First-principles data

F6FeRb [R-3, rhombohedral]
functional: RS-DDH
total magnetic moment per atom: 0.38 μB/atom

O5Ta2 [C2/m, monoclinic], P = 3 GPa
functional: TM
median optical transition energy: 6.641 eV

BiIn4P2Sb [Pmm2, orthorhombic], -0.5% [100] uniaxial strain
functional: DFT (PBEsol)
calculated energy gap: 0.00 eV

ordered Al0.5Ga0.5PTe2Se2 [P1, triclinic], +1% [100] uniaxial strain
functional: TASK
remark: doubtful
direction-averaged hole mass mh (harmonic mean): 0.793 m₀

Ag3Br6ClI2 [C2/m, monoclinic]
functional: PBEsol0
calculated direct band gap: 2.010 eV

Br4CuIn [C2/m, monoclinic], (100) plane strained biaxially by -2.4%
functional: rev-vdW-DF2
volume: 26.2 Å³ per atom

Hf2P4Pd4Ti [Pm, monoclinic], -0.75% [001] uniaxial strain
functional: PET-OMat-S (machine-learned potential)
strain-induced change in total energy: 0.553 meV atom⁻¹
uniaxial stress σ (positive in tension): -1.429 GPa

beta-MnNi, (001) plane strained biaxially by +0.5%
functional: OFR2
DOS within ~0.2 eV of EF: 0.699 states/eV per atom
Fermi-surface average of vF: 3.374 10⁵ m/s
near-EF spin polarization: -57.55 %
maximum atom-resolved spin moment: 3.607 Bohr magnetons
strain-induced change in total energy: -0.807 meV atom⁻¹
average in-plane stress (σxx + σyy)/2 (tensile > 0): -0.853 GPa